First-principles data

| Crystal | System | Method | Remark | Result |
|---|---|---|---|---|
| wurtzite CoO(0001) with 5.7 bridging OH per nm² (a model of cobalt's native oxide) | reaction O-H* + Ru(EtCp)2 → O-Ru(EtCp)* + EtCpH (Ru(EtCp)2 = bis(ethylcyclopentadienyl)ruthenium) at a full inhibitor layer of (dimethylamino)trimethylsilane (bound by SiMe3(NMe2) + H* → SiC3H9* + C2H7N; 2.8 per nm²), less one molecule per cell,, 1.40 nm² cell | rev-vdW-DF2//r2SCAN+rVV10 | not checked against measurements; this method nearly closes the oxide's gap | transition-state energy (relative to the separated reactants) 1.88 eV; activation barrier (from the adsorbed state) 2.71 eV; shift of the transition-state energy by the inhibitor (inhibited less uninhibited surface, each at its best site) 0.84 eV; reaction energy (from the separated reactants to the adsorbed products) 1.01 eV; reaction energy (from the separated reactants to the separated products) 1.10 eV |
| β-Si3N4(0001) slab with coverages of 6.0 nm⁻² for Si-H and 6.0 nm⁻² for NH | reaction N-H* + Ru(dmbd)(CO)3 → N-Ru(CO)3(dmbd·H)* (Ru(dmbd)(CO)3 = tricarbonyl(2,3-dimethylbutadiene)ruthenium), 1.50 nm² of surface per supercell | ωB97M-V//r2SCAN+rVV10 | r2SCAN+rVV10 missed its lab check on barriers; a lower path may exist | activation barrier (from the adsorbed state) 3.33 eV; transition-state energy (relative to the separated reactants) 2.62 eV |